Simulation summary

Task: estimate the ωB97M-V/C-PCM//B3LYP-D4 result for H3O⁺-assisted cleavage of the Si–N bond by HF in water for the Si(OH)3-NHBH2 cluster model of SiBN (associative route in 1 M pre-associated etchant with 3 extra explicit solvent waters) (remark: this method missed its lab check).
Answer: reactant-complex free energy at 25 °C, referenced to the free reactants 19.5 kJ/mol

Q: What does ωB97M-V/C-PCM//B3LYP-D4 give for Si–N bond rupture upon H3PO4 attack on the silicon nitride model compound SiF3-NHSi(OH)3 in aqueous media (3 extra explicit H2O, [etchant] = 1 M, associative pathway) (remark: this method missed its lab check)?
A: The reactant-complex free energy at 25 °C, referenced to the free reactants is 20.6 kJ/mol, the relative free energy ΔG of the adduct IM1 at 25 °C (separated reactants taken as zero) is 4.0 kJ/mol, the relative free energy of the second transition structure (H transfer) at 25 °C, with the sum of the isolated reactants set to zero is 41.3 kJ/mol, the Gibbs energy ΔG of the 2nd intermediate (addition complex) relative to the infinitely separated reactants at 25 °C is -12.0 kJ/mol, the G_rel of the 3rd TS (Si-O bond-forming step, T = 25 °C, zero at separated reactants) is 7.0 kJ/mol and the ΔG(separated reactants → adduct IM3) at 25 °C is -22.1 kJ/mol.

Task: estimate the PBE0-D3(BJ)/SMD//B3LYP-D4 result for H3PO4-promoted hydrolysis by water of the Si-O bond of a Si(C2H5)(CH3)2-OSiH3 model cluster (silylated oxide or low-k film), aqueous (microsolvated by 3 additional H2O, c(etchant) = 1 mol/L, direct path without an adduct) (remark: this method missed its lab check).
Answer: reactant-complex free energy at 25 °C, referenced to the free reactants 10.3 kJ/mol, Gibbs free energy of the transition state (Si–O formation, Si–O cleavage and 2 H transfers) relative to the separated reactants at 25 °C 102.2 kJ/mol and Gibbs free energy of the product complex relative to the separated reactants at 25 °C 22.7 kJ/mol

Q: What does r2SCAN-D4/SMD//B3LYP-D4 give for the aqueous cleavage of the Si-O bond of SiF3-OSiH3 (a cluster model of SiO2) by OH⁻ (1 further explicit water, etchant at 1 mol/L, associative path) (remark: this method missed its lab check; with so few waters the separated reactants lie too high, so the etchant seems too reactive)?
A: The reactant-complex free energy at 25 °C, referenced to the free reactants is 25.3 kJ/mol, the ΔG of the adduct intermediate with respect to the separate reactants at 25 °C is -108.3 kJ/mol, the Gibbs free energy ΔG at 25 °C of the second transition state, in which the Si–O bond breaks and H is transferred, referenced to infinitely separated reactants is -31.1 kJ/mol and the Gibbs free energy of the product complex relative to the separated reactants at 25 °C is -98.6 kJ/mol.

Q: What does r2SCAN-D4/SMD//B3LYP-D4 give for the aqueous cleavage of the Si-N bond of Si(NH2)2(OH)-NHSiH3 (a cluster model of silicon nitride) by OH⁻ (6 further explicit waters, etchant at 1 mol/L, associative path) (remark: this method missed its lab check)?
A: The reactant-complex free energy at 25 °C, referenced to the free reactants is -9.8 kJ/mol, the activation free energy ΔG‡ from the isolated reactants to TS1 at 25 °C (H transfer with formation of the Si-O bond) is 46.5 kJ/mol, the relative free energy ΔG of the adduct IM1 at 25 °C (separated reactants taken as zero) is 12.1 kJ/mol, the relative free energy of the second transition structure (H transfer) at 25 °C, with the sum of the isolated reactants set to zero is 26.8 kJ/mol, the Gibbs energy ΔG of the 2nd intermediate (addition complex) relative to the infinitely separated reactants at 25 °C is -6.2 kJ/mol and the ΔG(separated reactants → adduct IM3) at 25 °C is -11.8 kJ/mol.

Task: estimate the ωB97M-V/SMD//B3LYP-D4 result for Si-O scission by HF with H3PO4 (aqueous, SiO2 modeled as the cluster Si(OSiH3)3-OSiH3) (associative route in 1 M pre-associated etchant with 3 extra explicit solvent waters) (remark: this method missed its lab check).
Answer: reactant-complex free energy at 25 °C, referenced to the free reactants 41.0 kJ/mol, activation free energy ΔG‡ from the isolated reactants to TS1 at 25 °C (H transfer with formation of the Si-F bond) 70.3 kJ/mol, relative free energy ΔG of the adduct IM1 at 25 °C (separated reactants taken as zero) 57.9 kJ/mol, relative free energy of the second transition structure (H transfer) at 25 °C, with the sum of the isolated reactants set to zero 59.2 kJ/mol, Gibbs energy ΔG of the 2nd intermediate (addition complex) relative to the infinitely separated reactants at 25 °C 54.0 kJ/mol and Gibbs free energy of TS3 (Si-O bond cleavage) relative to the separated reactants at 25 °C 55.6 kJ/mol

Task: estimate the PBE0-D3(BJ)/SMD//B3LYP-D4 result for Ge–O bond cleavage of the Ge(GeH3)3–OGeH3 cluster (native GeOx model) by HF in water (3 extra explicit H2O, [etchant] = 1 M, associative pathway) (remark: this method missed its lab check).
Answer: reactant-complex free energy at 25 °C, referenced to the free reactants 10.9 kJ/mol, ΔG of the adduct intermediate with respect to the separate reactants at 25 °C 25.0 kJ/mol and Gibbs free energy of the product complex relative to the separated reactants at 25 °C 18.3 kJ/mol

Task: estimate the ωB97M-V/SMD//B3LYP-D4 result for the aqueous cleavage of the Ge-Ge bond of Ge(OH)3-GeH3 (a cluster model of germanium) by HF2⁻ with NH4⁺ (3 further explicit waters, etchant at 1 mol/L, its parts already together, associative path) (remark: this method missed its lab check).
Answer: reactant-complex free energy at 25 °C, referenced to the free reactants 31.9 kJ/mol, activation free energy ΔG‡ from the isolated reactants to TS1 at 25 °C (H transfer with formation of the Ge-F bond) 50.7 kJ/mol, relative free energy ΔG of the adduct IM1 at 25 °C (separated reactants taken as zero) 32.7 kJ/mol, G(TS2) − G(separated reactants) for the Ge–Ge bond-breaking step at 25 °C 146.3 kJ/mol, Gibbs free energy change at 25 °C from the separated reactants to the second intermediate, with the bond broken and a new group bonded to the central atom 140.4 kJ/mol and free energy of the H-transfer transition state TS3 relative to the isolated reactants at 25 °C 148.1 kJ/mol

Q: What does ωB97M-V/C-PCM//B3LYP-D4 give for the Si(NHSiH3)(NH2)2-NHSiH3 + NH4⁺/HF2⁻ reaction in water (Si–N cleavage, silicon nitride cluster model) (associative route in 1 M pre-associated etchant with 3 extra explicit solvent waters) (remark: this method missed its lab check)?
A: The reactant-complex free energy at 25 °C, referenced to the free reactants is 25.7 kJ/mol, the activation free energy from the separated reactants to the first transition state (Si–F bond formation) at 25 °C is 38.3 kJ/mol, the relative free energy ΔG of the adduct IM1 at 25 °C (separated reactants taken as zero) is -28.9 kJ/mol, the relative free energy of the second transition structure (H transfer) at 25 °C, with the sum of the isolated reactants set to zero is -18.6 kJ/mol, the Gibbs energy ΔG of the 2nd intermediate (addition complex) relative to the infinitely separated reactants at 25 °C is -21.4 kJ/mol and the G_rel of the 3rd TS (Si-F bond-forming step, T = 25 °C, zero at separated reactants) is 14.2 kJ/mol.

Task: estimate the ωB97M-V/C-PCM//B3LYP-D4 result for the Si–O cleavage reaction Si(OSiH3)(CH3)2–OSiH3 + OH⁻ + N(CH3)4⁺ in water (cluster model of low-κ OSG) (associative route in 1 M pre-associated etchant with 3 extra explicit solvent waters) (remark: this method missed its lab check).
Answer: reactant-complex free energy at 25 °C, referenced to the free reactants 34.2 kJ/mol, activation free energy from the separated reactants to the first transition state (Si–O bond formation) at 25 °C 53.2 kJ/mol, ΔG of the adduct intermediate with respect to the separate reactants at 25 °C 34.2 kJ/mol, Gibbs energy at 25 °C of the second transition state, where the silicon–oxygen bond breaks, referenced to infinitely separated reactants 46.0 kJ/mol and Gibbs free energy of the product complex relative to the separated reactants at 25 °C -12.4 kJ/mol

Q: What does DLPNO-CCSD(T)/CBS//B3LYP-D4 plus ωB97M-V/SMD solvation give for the aqueous cleavage of the Si-C bond of Si(OH)3-CH3 (a cluster model of a low-k organosilicate) by OH⁻ (2 further explicit waters, etchant at 1 mol/L, associative path) (remark: this method missed its lab check)?
A: The reactant-complex free energy at 25 °C, referenced to the free reactants is -9.6 kJ/mol, the activation free energy from the separated reactants to the first transition state (Si–O bond formation) at 25 °C is 40.2 kJ/mol, the ΔG of the adduct intermediate with respect to the separate reactants at 25 °C is 23.9 kJ/mol, the free energy of the second transition state (Si–C bond breaking and hydrogen transfer) relative to the isolated reactants at 25 °C is 113.8 kJ/mol and the Gibbs free energy of the product complex relative to the separated reactants at 25 °C is -102.3 kJ/mol.

Task: estimate the LC-ωPBE-D3(BJ)/SMD//B3LYP-D4 result for the aqueous cleavage of the Si-O bond of SiF3-OSi(OH)3 (a cluster model of SiO2) by H3PO4 with H3O⁺ (3 further explicit waters, etchant at 1 mol/L, its parts already together, associative path) (remark: this method missed its lab check).
Answer: reactant-complex free energy at 25 °C, referenced to the free reactants 31.0 kJ/mol, relative free energy ΔG of the adduct IM1 at 25 °C (separated reactants taken as zero) 25.9 kJ/mol, Gibbs free energy of TS2 (Si–O bond formation) relative to the separated reactants at 25 °C 43.8 kJ/mol, ΔG(separated reactants → adduct IM3) at 25 °C 49.3 kJ/mol and TS4 Gibbs energy ΔG referenced to the separate reactants at 25 °C (Si–O bond rupture) 58.4 kJ/mol

Q: What does PBE0-D3(BJ)/SMD//B3LYP-D4 give for the aqueous cleavage of the Si-O bond of Si(C(CH3)3)(CH3)2-OSiH3 (a cluster model of a silylated oxide or low-k film) by HF2⁻ (microsolvated by 3 additional H2O, c(etchant) = 1 mol/L, direct path without an adduct) (remark: this method missed its lab check)?
A: The reactant-complex free energy at 25 °C, referenced to the free reactants is 26.4 kJ/mol, the Gibbs energy of activation Δ‡G at 25 °C referenced to the separated reactants (Si–F bond making, Si–O bond breaking, hydrogen transfer) is 111.1 kJ/mol and the Gibbs free energy of the product complex relative to the separated reactants at 25 °C is 31.7 kJ/mol.

Q: What does LC-ωPBE-D3(BJ)/SMD//B3LYP-D4 give for the aqueous oxidation of the Si-Sb bond of SiH2(OH)-SbH2 (a cluster model of antimony-doped silicon) by H2SO5 (concerted oxidation pathway, 3 extra explicit waters, 1 mol L⁻¹ pre-associated etchant) (remark: this method missed its lab check)?
A: The reactant-complex free energy at 25 °C, referenced to the free reactants is 12.2 kJ/mol, the relative Gibbs energy of the TS referenced to separated reactants (Si-O forms, Sb-O forms, Si-Sb breaks, O-O breaks, 2 H transfers, 25 °C) is 65.6 kJ/mol and the Gibbs free energy of the product complex relative to the separated reactants at 25 °C is -437.2 kJ/mol.

Q: What does r2SCAN-D4/SMD//B3LYP-D4 give for the aqueous cleavage of the Si-Si bond of Si(OH)3-SiH2CH3 (a cluster model of carbon-doped silicon) by HF2⁻ (3 further explicit waters, etchant at 1 mol/L, associative path) (remark: this method missed its lab check)?
A: The reactant-complex free energy at 25 °C, referenced to the free reactants is 2.8 kJ/mol, the activation free energy ΔG‡ from the isolated reactants to TS1 at 25 °C (H transfer with formation of the Si-F bond) is 48.3 kJ/mol, the ΔG of the adduct intermediate with respect to the separate reactants at 25 °C is 22.5 kJ/mol, the G(TS2) − G(separated reactants) for Si–Si cleavage with H transfer at 25 °C is 81.9 kJ/mol and the Gibbs free energy of the product complex relative to the separated reactants at 25 °C is -112.4 kJ/mol.

Q: What does r2SCAN-D4/SMD//B3LYP-D4 give for the aqueous cleavage of the Si-O bond of SiH(CH3)2-OSiH3 (a cluster model of a silylated oxide or low-k film) by H3PO4 (3 further explicit waters, etchant at 1 mol/L, direct path with no adduct) (remark: this method missed its lab check)?
A: The reactant-complex free energy at 25 °C, referenced to the free reactants is 21.2 kJ/mol, the Gibbs free energy of the transition state (Si–O formation, Si–O cleavage and 2 H transfers) relative to the separated reactants at 25 °C is 87.1 kJ/mol and the Gibbs free energy of the product complex relative to the separated reactants at 25 °C is 15.5 kJ/mol.